Compound & Symmetry & Theory & Result \\
\hline
monoclinic ordered Mg0.25Cd0.25Zn0.5O & Pm, #6 & PBEsol & volume per atom 13 Å³ per atom \\
rhombohedral Cd3SSe2 & R3, #146 & GLLB-SC & calculated bandgap 1.7 eV \\
zinc-blende GaN & F-43m & PBEsol & relative energy vs. the wurtzite polymorph 5.84 meV/atom \\
AlB3N4 & Imm2 & r2SCAN & calculated direct gap Eg,dir 3.326 eV \\